First-principles data

Crystal, Space group, Theory, Remark, Result
Pmmn Cu3Al(001) on P-6m2 WC(11-20), -, r2SCAN+rVV10, -, W_sep 3.34 J m⁻²; shortest interatomic distance across the interface 2.11 Å; contact potential Vc -0.212 eV
cubic NdSe(100)/cubic ZnTe(100) stack, -, r2SCAN+rVV10, this method failed a lab check: work of separation, W_sep 0.961 J m⁻²
In0.5Ga0.5As0.625P0.375/In0.5Al0.5As on InP(001), -, HSE06 with spin–orbit coupling, -, CBO (In0.5Al0.5As − In0.5Ga0.5As0.625P0.375) 0.320 eV; VBO (In0.5Ga0.5As0.625P0.375 − In0.5Al0.5As) 0.178 eV; calculated energy gap of In0.5Ga0.5As0.625P0.375 0.931 eV; calculated energy gap of In0.5Al0.5As 1.43 eV
"P-4m2 InGaAs2(112) [zincblende (110)] on P-3m1 Ba3MgNb2O9(01-11), fit 3", -, r2SCAN+rVV10 with HSE06 band edges, -, VBO (InGaAs2 − Ba3MgNb2O9) 3.29 eV; CBO (InGaAs2 − Ba3MgNb2O9) -0.410 eV
"cubic Na(110)/orthorhombic RuB2(100) stack, fit 3", -, r2SCAN+rVV10, -, W_sep 1.79 J m⁻²; shortest interatomic distance across the interface 2.76 Å; contact potential Vc -2.18 eV
cubic NaCl(100)/tetragonal InGaP2(001) [zincblende (100)] interface, -, r2SCAN+rVV10 with HSE06 band edges, -, VBO (NaCl − InGaP2) -3.85 eV; CBO (NaCl − InGaP2) 1.05 eV
tetragonal AlInAs2(112) [zincblende (110)]/rhombohedral MoS2(0001) stack, -, r2SCAN+rVV10, -, W_sep 0.250 J m⁻²; shortest interatomic distance across the interface 3.18 Å; dipole-induced potential shift at the interface -0.109 eV
"cubic Au(111)/cubic Cu(111) stack, fit 2", -, r2SCAN+rVV10, -, W_sep 2.81 J m⁻²; shortest interatomic distance across the interface 2.50 Å; contact potential Vc 0.420 eV
cubic Au(110)/orthorhombic Sr2SnS4(010) stack, -, r2SCAN+rVV10, this method failed a lab check: work of separation, W_sep 0.874 J m⁻²
hexagonal Li3N(10-10)/tetragonal PdSe(100) interface, -, r2SCAN+rVV10 with HSE06 band edges, -, VBO (Li3N − PdSe) 0.0308 eV; CBO (Li3N − PdSe) 1.13 eV
"SiGe (Ge fraction 0.375)/SiSn (Sn fraction 0.09375) heterojunction, coherently strained to (001)-oriented Si0.5Ge0.5", -, HSE06 with spin–orbit coupling, -, CBO (Si0.90625Sn0.09375 − Si0.625Ge0.375) -0.123 eV; VBO (Si0.625Ge0.375 − Si0.90625Sn0.09375) 0.0425 eV; calculated energy gap of Si0.625Ge0.375 0.920 eV; calculated energy gap of Si0.90625Sn0.09375 0.839 eV
orthorhombic RuAs2(010)/cubic GaAs(110) stack, -, r2SCAN+rVV10, -, W_sep 1.53 J m⁻²; shortest interatomic distance across the interface 2.48 Å; dipole-induced potential shift at the interface -0.0646 eV
Mg(0001)–single-layer HfS2 interface, -, r2SCAN+rVV10, -, unrelaxed work of adhesion 0.622 J m⁻²; vertical distance between the monolayer and the surface 2.47 Å; work function Φ of the contact 3.90 eV; shift of the vacuum level caused by the 2D overlayer 1.14 eV
I41md NbP(101) on I-4 ZnIn2Se4(100), -, r2SCAN+rVV10, -, shortest interatomic distance across the interface 2.55 Å; dipole-induced potential shift at the interface -1.12 eV
rhombohedral LaCuO2(11-20)/triclinic In4Sn3O12(001) stack, -, r2SCAN+rVV10, -, W_sep 1.50 J m⁻²; shortest interatomic distance across the interface 2.13 Å; dipole-induced potential shift at the interface -2.05 eV
Ge0.875Sn0.125/Si0.875Ge0.03125Sn0.09375 on Ge0.96875Sn0.03125(001), -, HSE06 with spin–orbit coupling, -, VBO (Ge0.875Sn0.125 − Si0.875Ge0.03125Sn0.09375) 0.599 eV; calculated energy gap of Si0.875Ge0.03125Sn0.09375 0.504 eV
Y2Si, Cmcm, r2SCAN meta-GGA, -, net spin moment 0.00 Bohr magnetons per atom
NiSi2(110)–single-layer MoSe2 interface, -, r2SCAN+rVV10 with HSE06 band edges, "this method failed a lab check: a barrier's change between two contacts, against spectra", electron Schottky barrier 0.980 eV; hole Schottky barrier 0.825 eV
cubic K(110)/cubic K2S(111) stack, -, r2SCAN+rVV10, this method failed a lab check: work of separation, W_sep 0.165 J m⁻²
cubic NaBr(100)/tetragonal BiOF(001) interface, -, r2SCAN+rVV10 with HSE06 band edges, -, VBO (NaBr − BiOF) 0.843 eV; CBO (NaBr − BiOF) 1.98 eV
P-6m2 WN(10-12) on P-3m1 CaMg2Sb2(0001), -, r2SCAN+rVV10, -, shortest interatomic distance across the interface 2.06 Å; dipole-induced potential shift at the interface 1.58 eV
C2/c Bi2Se3O10(100) on R3c BiAlO3(11-20), -, r2SCAN+rVV10 with HSE06 band edges, -, VBO (Bi2Se3O10 − BiAlO3) -1.29 eV; CBO (Bi2Se3O10 − BiAlO3) -0.274 eV
rhombohedral Bi4Se3(0001)/monoclinic Mg3P2O8(011) stack, -, r2SCAN+rVV10, -, shortest interatomic distance across the interface 2.87 Å; dipole-induced potential shift at the interface -0.363 eV
"cubic BAs(111)B contacted by hexagonal La(0001), fit 2", -, r2SCAN+rVV10 with HSE06 band edges, this method failed a lab check: a barrier's change between two metals on one substrate, electron Schottky barrier 0.597 eV; hole Schottky barrier 1.16 eV
"cubic GaP(110)/orthorhombic Sb2S3(101) stack, fit 2", -, r2SCAN+rVV10, -, W_sep 0.795 J m⁻²; shortest interatomic distance across the interface 2.31 Å; dipole-induced potential shift at the interface -0.000739 eV
Al/AlP(001) metal-semiconductor junction, -, r2SCAN meta-GGA, -, areal energy density of the interface 1.08 J m⁻²
rhombohedral CuCrO2(01-12) contacted by cubic ScPt3(110), -, r2SCAN+rVV10 with HSE06 band edges, this method failed a lab check: a barrier's change between two metals on one substrate, electron Schottky barrier 1.67 eV; hole Schottky barrier 1.59 eV
Fm-3m NbN(100) on P63/mmc MoS2(0001), -, r2SCAN+rVV10, -, shortest interatomic distance across the interface 2.68 Å; dipole-induced potential shift at the interface -1.41 eV
"HfO2(010) [Pbca]/SiO2(001) [P41212] interface, fit 2", -, r2SCAN+rVV10 with HSE06 band edges, -, VBO (HfO2 − SiO2) 0.770 eV; CBO (HfO2 − SiO2) -0.776 eV
P6322 Ni3N(0001) on Fm-3m Ir2P(111), -, r2SCAN+rVV10, -, W_sep 3.77 J m⁻²; shortest interatomic distance across the interface 2.34 Å; contact potential Vc 0.300 eV
cubic ZnSe(110)/orthorhombic LaScO3(100) interface, -, r2SCAN+rVV10 with HSE06 band edges, -, VBO (ZnSe − LaScO3) 2.14 eV; CBO (ZnSe − LaScO3) -1.36 eV
Y4NiGe8 (yttrium nickel germanide), "Pmm2, No. 25", r2SCAN meta-GGA, -, ρ 6.28 g/cc; signed distance to the hull of all other phases (positive above) 16 meV/atom; atomization energy per atom 4.71 eV/atom; D(EF) 0.31 per eV per atom